Computed values

Calculations on the prereaction complex for the ligand exchange Co(CH2CHCH2)(CO)3(g) + BH3(g) → CoH(CO)3(g) + BH2CH2CHCH2(g) (singlet spin state) with r²SCAN-D4//ωB97X-D3(BJ) (remark: not checked against measurements) yield a ΔH(298 K) relative to separated reactants of -67.9 kJ mol⁻¹.
With PBE0-D3(BJ)//ωB97X-D3(BJ), we obtain for the product complex of the gas-phase protolysis CoCp(CO)2 + HCOOH → Co(HCOO)(CO)2 + CpH (singlet) (remark: not checked against measurements) a ΔH(298 K) relative to separated reactants of 62.3 kJ mol⁻¹.
With PW6B95-D3(BJ)//ωB97X-D3(BJ), we obtain for the pre-reaction complex of the gas-phase oxidative addition Ru(CO)3 + CH4 → RuH(CH3)(CO)3 (singlet spin state) (remark: not checked against measurements) a ΔH(298 K) relative to separated reactants of -52.4 kJ mol⁻¹.
Calculations on the pre-reaction complex of the gas-phase oxidative addition Pt(CH3)2 + N2H4 → Pt(CH3)2(NH2)2 (singlet spin state) with ωB97M-V//ωB97X-D3(BJ) (remark: not checked against measurements) yield a ΔH(298 K) relative to separated reactants of -102.0 kJ mol⁻¹.
With r²SCAN-D4//ωB97X-D3(BJ), we obtain for the reactant complex of the gas-phase reaction Ru(EtCp)(dmpd) + C6H5OH → Ru(OC6H5)(dmpd) + EtCpH (singlet; second reactant: a molecular model of a phenolic hydroxyl; surface modeled: an oxidised carbon mask, or a resist; EtCpH: 1-ethylcyclopentadiene, dmpd: 2,4-dimethylpentadienyl) (remark: not checked against measurements) a ΔH(298 K) relative to separated reactants of -37.7 kJ mol⁻¹.
With r²SCAN-D4//ωB97X-D3(BJ), we obtain for the prereactive complex (MoOCl4 + B(OH)(OSiH3)2 → MoO(OB(OSiH3)2)Cl3 + HCl, gas phase) (singlet; second reactant: a molecular model of boron's hydroxyl; surface modeled: silica) (remark: not checked against measurements) a ΔH(298 K) relative to separated reactants of -43.1 kJ mol⁻¹.
Calculations on the pre-abstraction complex for NbF5 + SiCl3 → NbF4 + SiCl3F (gas phase) (doublet state) with PW6B95-D3(BJ)//ωB97X-D3(BJ) (remark: not checked against measurements) yield a ΔH(298 K) relative to separated reactants of -19.6 kJ mol⁻¹.
With r²SCAN-D4//ωB97X-D3(BJ), we obtain for the reactant adduct in the vapor-phase protolysis step SiHCl3 + (CH3)2NNH2 → SiHCl2NHN(CH3)2 + HCl (singlet spin state) (remark: not checked against measurements) a ΔH(298 K) relative to separated reactants of -25.3 kJ mol⁻¹.
With PW6B95-D3(BJ)//ωB97X-D3(BJ), we obtain for the reactant complex of the gas-phase ligand exchange Ru(MeCp)2 + AlH3 → RuH(MeCp) + AlH2(MeCp) (singlet spin state) (remark: not checked against measurements) a ΔH(298 K) relative to separated reactants of -43.7 kJ mol⁻¹.
With r²SCAN-D4//ωB97X-D3(BJ), we obtain for the pre-reaction complex of the gas-phase oxidative addition Co(CO)3 + HCl → CoHCl(CO)3 (doublet state) (remark: not checked against measurements) a ΔH(298 K) relative to separated reactants of -31.7 kJ mol⁻¹.
Calculations on the reactant complex of the gas-phase reaction Si(CH3)3(OCH3) + Si(OH)(CH3)(OSiH3)2 → Si(CH3)(OSiH3)2(OSi(CH3)3) + CH3OH (singlet; second reactant: a molecular model of a silanol beside a methyl; surface modeled: a low-k organosilicate) with PBE0-D3(BJ)//ωB97X-D3(BJ) (remark: not checked against measurements) yield a ΔH(298 K) relative to separated reactants of -41.5 kJ mol⁻¹.
Calculations on the product complex of the gas-phase ligand exchange CuCl + Al(N(CH3)2)3 → Cu(N(CH3)2) + Al(N(CH3)2)2Cl (singlet spin state) with PBE0-D3(BJ)//ωB97X-D3(BJ) (remark: not checked against measurements) yield a ΔH(298 K) relative to separated reactants of -187.1 kJ mol⁻¹.